DFT results

Cu2CdTiS2Se2 (space group No. 5) by DFT (PBEsol) -> formation energy per atom -0.6 eV atom⁻¹
Li2MgCdAs2 (space group P-4m2) by LAK -> formation energy per atom -0.7 eV atom⁻¹
LaCu2GeSi (space group No. 107) by SevenNet-l3i5 (machine-learned potential) -> lowest optical phonon frequency at Γ (imaginary shown as negative) 68.07 cm-1
RbSr2TaO5 (space group No. 71) by evGW0@r²SCAN -> calculated bandgap 5.5 eV
Sr6ZrO8 (space group No. 225) by DFT-LDA (remark: doubtful: it includes the strain energy of another functional's geometry) -> formation energy per atom -3.3 eV atom⁻¹
TaNbWMo3 (space group No. 6) by BLYP (remark: doubtful: it includes the strain energy of another functional's geometry) -> formation energy per atom -0.1 eV atom⁻¹
ZrTe2 (space group R-3m) by SCAN+rVV10 -> DOS near E_F (about ±0.2 eV) 0.235 states/eV per atom, mean carrier speed at the Fermi energy 4.495 10⁵ m/s
Co2NiIn3 (space group P4/mmm) by BEEF-vdW -> DOS near E_F (about ±0.4 eV) 0.736 states/eV per atom, spin polarisation near the Fermi level -21.23 %, maximum atom-resolved spin moment 0.763 Bohr magnetons
GaIn4As4N (space group No. 44) by HSE06 hybrid DFT (remark: doubtful: the cell and its end members may not have kept one structure) -> energy relative to the composition-weighted average of GaIn4N5 and GaIn4As5 in their Imm2 forms 153.3 meV atom⁻¹
Y2ScGaN4 (space group R3m) by PET-OMAD-S (machine-learned potential) -> Hill-averaged shear modulus G_H 73.22 GPa, polycrystalline Young's modulus (Hill) 193.3 GPa, c11 311.9 GPa, c12 136.0 GPa, c13 92.72 GPa, c33 344.5 GPa
Ga5N2As2Sb (space group No. 160) by DFT (PBEsol) -> K_0 79 GPa
CaGeP2 (space group No. 122) by PET-OMAD-S (machine-learned potential) -> V/N 22 Å^3/atom